DFT results

Q: What does HISS give for carbon substituting for oxygen near the interface of amorphous HfO2 on amorphous InGaZnO4 (1.0 Å deep in a-InGaZnO4, measured from interface 2) (remark: one site in one model; a metastable level in HSE06; the glass itself may hold the carrier; includes a wider rearrangement of the stack; the same calculation in HSE06 missed its lab check)?
A: The transition level above valence band of amorphous InGaZnO4 (+5/+4) is 2.85 eV, the transition level above valence band of amorphous InGaZnO4 (+3/+2) is 3.41 eV and the transition level above valence band of amorphous InGaZnO4 (+2/+1) is 3.49 eV.

Q: What does HSE06 hybrid DFT give for N on O's site with added H near the interface of amorphous SiO2 on amorphous InGaZnO4 (model 2) (6.4 Å deep in a-InGaZnO4, measured from interface 1) (remark: one site in one model; a metastable level; the glass itself may hold the carrier; the defect moves or rebonds away from this site; includes a wider rearrangement of the stack; an unsure charge correction; its depth differs with its charge; this method missed its lab check)?
A: The transition level above valence band of amorphous InGaZnO4 (+5/+4) is 2.55 eV.

Task: estimate the HSE06 hybrid DFT result for a Ga vacancy (V_Ga) near the interface of an a-Al2O3 film on a-InGaZnO4 (2.2 Å deep in a-InGaZnO4, measured from interface 1) (remark: one site in one model; a metastable level; the glass itself may hold the carrier; an unsure charge correction; this method missed its lab check).
Answer: transition level above valence band of amorphous InGaZnO4 (-1/-2) 2.29 eV